Formula  Symmetry  System  Functional  Remark  Result
monoclinic IGZO  P2/m, no. 10  H–O complex (H_i–O_i), ordered cation arrangement, most stable geometry at each charge q  HSE06  it may have changed its form; not checked against measurements  thermodynamic transition level ε(+1/-1) relative to the valence band maximum under -2% biaxial strain in the (001) plane 2.235 eV
a free-standing (100) film of 5 cation layers cut from non-polar orthorhombic (Pbcn) ZrO2  -  indexed on a 5.0 × 5.6 × 5.2 Å cell, bare  r²SCAN+rVV10  not checked against measurements  E(parent bulk) − E(monoclinic P21/c bulk) 142.5 meV per cation
H3O⁺-assisted cleavage of the Si–O bond by HF in water for the SiF3-OSi(OH)2F cluster model of SiO2  -  explicit solvation by 3 extra waters, 1 molar etchant in preassociated form, associative channel  PBE0-D3(BJ)/SMD//B3LYP-D4  this method missed its lab check; in ωB97M-V/SMD it lies below a neighboring minimum, so is no barrier from that side  G(TS3, H transfer) − G(isolated reactants) at 25 °C 31.4 kJ mol⁻¹; Gibbs free energy of the fourth transition state (Si-O bond cleavage) relative to the separated reactants at 25 °C 41.5 kJ mol⁻¹
Mo(110)-(2×1)-O (θ = 1/2, 3-fold hollow sites)  -  C atom (in C3H7Cl2Si; bonded to 2 H, C and Si) of reacted Si(nPr)Cl3 (split into C3H7Cl2Si (on O) and Cl (on Mo)), adsorbed at an areal density of 0.89/nm²  PBEsol ΔSCF on r²SCAN+rVV10 geometries  its lab check passed, but had no case like this; other products may be lower  C 1s binding energy (referenced to the Fermi level, calibrated to one measured line) 284.53 eV
β-Si3N4(0001) with 6.0 OH and 6.0 NH per nm²  -  reaction BuSH → SBu* + H* (by S-H scission, opening one of the surface's Si-N bonds; BuSH = butanethiol), 1.50 nm² cell, gas at 10 Pa  transition-state theory on HSE06-D3(BJ)//r²SCAN+rVV10  r2SCAN+rVV10 missed its lab check on sticking probabilities; a higher saddle may lie on the way; a lower path may exist; the product can fall back, so it assumes a further step that takes 1 s; the slab has a lower form; with estimated vibrations  log10 of the net rate per site in s⁻¹ at 150 °C, ignoring competing reactions -26.3; log10 of the net rate per site in s⁻¹ at 250 °C, ignoring competing reactions -24.1; log10 of the net rate per site in s⁻¹ at 350 °C, ignoring competing reactions -22.6; log10 of the net rate per site in s⁻¹ at 450 °C, ignoring competing reactions -21.6
amorphous In-Ga oxide (In:Ga = 1:1)  -  Ga atom (bonded to 4 O; 2.41 Å from the defect) at interstitial H (charge -1; as a hydroxyl; nearest metals Ga at 2.4 Å, In at 2.6 Å, Ga at 2.9 Å, Ga at 3.0 Å and Ga at 3.1 Å)  HSE06 on r²SCAN geometries  such values missed their lab check; a learned potential made the glass; metals trap two of the electrons, and in HSE06 such forms are almost never as stable as charge +1; includes a lasting rearrangement of the glass  gallium-71 quadrupolar coupling C_Q 31.0 MHz
free-standing 2H-MoSe2 monolayer with Ru at the Mo site  -  -  r²SCAN+rVV10 with spin–orbit coupling  such values missed their lab check  (2+/+) charge transition level above the VBM -0.31 eV; (2+/+) charge transition level below the CBM 1.78 eV; position of the +2/+1 defect transition level relative to E_vac -5.79 eV; (+/0) charge transition level above the VBM 0.51 eV; (+/0) charge transition level below the CBM 0.96 eV; position of the +1/0 defect transition level relative to E_vac -4.97 eV
diamond (carbon)  -  Fe interstitial (Fe_i), q = -1, 1 unpaired spin, defect density 1e20 cm⁻³, without phonon-carrier scattering  HSE06 (partly with r²SCAN force constants) + T-matrix and Boltzmann transport  the same calculation in r2SCAN missed its lab check on dopants that give free carriers; leaves out scattering by the defect's spin or reorientation; rough, as its spin state depends on the k-points  phonon thermal conductivity at room temperature with mean free paths limited to 20 nm by boundary scattering 53.9 W/(m K); phonon thermal conductivity at room temperature with mean free paths limited to 100 nm by boundary scattering 115 W/(m K); phonon thermal conductivity at room temperature with mean free paths limited to 1000 nm by boundary scattering 175 W/(m K)
freestanding (110)-oriented nonpolar Pbcn HfO2 thin film with a thickness of 3 cation layers  -  indices based on a 4.9 × 5.7 × 5.2 Å unit cell, bare surfaces  HSE06 on r²SCAN+rVV10 geometries  not checked against measurements; the k-mesh can miss a band edge  electron affinity (EA) based on the bulk conduction band edge, averaged over the top and bottom surfaces 1.31 eV
a 4-atom Sn cluster on bare GaN(10-10)  -  lowest heaped or upright form  r²SCAN+rVV10  -  d_min(Sn-Sn) in the cluster 2.80 Å; minimum distance to surface N atoms 2.19 Å; Bader charge transfer from the cluster to the support (positive when the cluster loses electrons) 0.79 e; Σm_Hirshfeld over the cluster atoms (spin only) 0.0 Bohr magnetons; cluster–support adhesion energy, E_adh (gas-phase cluster fixed in the adsorbed geometry as reference, positive for binding) 4.94 eV
otherwise H-covered Si(001)-2×1  -  reaction SiH2Cl* → SiH* + HCl(g) (elimination from an adsorbed fragment; the group's Cl leaves with one of its own H atoms) at the two atoms of one dimer (Ge-SiH2Cl and Ge-H), 2.36 nm² cell  transition-state theory on HSE06-D3(BJ)//r²SCAN+rVV10  not checked against measurements  lg(k/s⁻¹), path start → TS, at 400 °C -7.7; lg(k/s⁻¹), path start → TS, at 600 °C -2.7; lg(k/s⁻¹), path start → TS, at 800 °C 0.4; lg(k/s⁻¹), path start → TS, at 1000 °C 2.5
cubic zirconium nitride  Fm-3m, no. 225  shear plane (001), shear direction [110], remaining stresses zero  PBEsol  -  τ_true at shear strain γ = 21% 25.7 GPa; τ_true at shear strain γ = 24.5% 28.4 GPa; τ_true at shear strain γ = 28% 29.9 GPa; τ_true at shear strain γ = 31.5% 30.1 GPa; τ_true at shear strain γ = 35% 29.2 GPa
cleavage of hydrogen from surface-bound CH3CH2C, with CH3CHC and H both staying adsorbed, on Al3Ti(110) terminated by aluminum  -  -  rev-vdW-DF2  this method missed its lab check  activation energy (Ea) relative to the adsorbed reactant state 0.59 eV
tetragonal Ca5Pt3  I4/mcm, no. 140  r2SCAN lattice parameters and atomic positions  HSE06  -  G/A (ballistic) across (001) 0.262 ×10¹⁵ S/m²; G/A (ballistic) across (100) 0.228 ×10¹⁵ S/m²; G/A (ballistic) across (110) 0.224 ×10¹⁵ S/m²; G/A (ballistic) across (101) 0.248 ×10¹⁵ S/m²; G/A (ballistic) across (111) 0.240 ×10¹⁵ S/m²
bare W(110) slab  -  reaction EtSH → C2H5S* + H* (by C-H scission; EtSH = ethanethiol), 10 Pa gas pressure, 1.13 nm² cell  transition-state theory on r²SCAN+rVV10  this method missed its lab check on sticking probabilities; assumes that the H is carried off; with estimated vibrations  log10 of the net rate per site in s⁻¹ at 150 °C, ignoring competing reactions 4.5; log10 of the net rate per site in s⁻¹ at 250 °C, ignoring competing reactions 4.5; log10 of the net rate per site in s⁻¹ at 350 °C, ignoring competing reactions 4.4; log10 of the net rate per site in s⁻¹ at 450 °C, ignoring competing reactions 4.4
orthorhombic Hf2P  Pnnm, no. 58  -  rev-vdW-DF2  -  top of the phonon spectrum, neglecting LO/TO splitting 358 cm⁻¹; E_ZPE 0.034 eV atom⁻¹; phonon entropy at 298 K per mole of formula units 98.4 J/(mol K)